{"formula": "La6Sb3AsS2", "sg": "C2/m, no. 12", "xc": "r2SCAN+rVV10", "cell volume per atom [A^3/atom]": 30.6}
{"formula": "Fe4NbHf3", "sg": "P4/mmm, no. 123", "xc": "r2SCAN meta-GGA", "cell volume per atom [A^3/atom]": 15.2}
{"formula": "In4Pt", "sg": "P4/mmm, no. 123", "xc": "r2SCAN meta-GGA", "cell volume per atom [A^3/atom]": 24.8}
{"formula": "ZnPtPdMg", "sg": "F-43m, no. 216", "xc": "r2SCAN meta-GGA", "cell volume per atom [A^3/atom]": 14.7}
{"formula": "Rh4YSr", "sg": "F-43m, no. 216", "xc": "r2SCAN meta-GGA", "cell volume per atom [A^3/atom]": 18.2}
{"formula": "Y5Sn11", "sg": "Immm", "xc": "r2SCAN meta-GGA", "cell volume per atom [A^3/atom]": 26.1}
{"formula": "IrBiSr2O6", "sg": "R-3, no. 148", "xc": "r2SCAN meta-GGA", "cell volume per atom [A^3/atom]": 14.3}
{"formula": "Ti3B2", "sg": "P4/mbm, no. 127", "xc": "r2SCAN meta-GGA", "cell volume per atom [A^3/atom]": 11.8}